Computed values

- Si(001)-(2×1) with SB steps having rebonded edges and H passivation away from the reaction site, reaction SiH3Cl(g) → SiH3* + Cl* (dissociative adsorption) at two neighbouring rebonded atoms at a step's foot (bare Si and bare Si), surface cell area 4.73 nm²: r2SCAN+rVV10 bond distance of the new Si-Si bond in the product state 2.34 angstrom, Cl–Si distance for the bond formed in the reaction, in the product 2.09 angstrom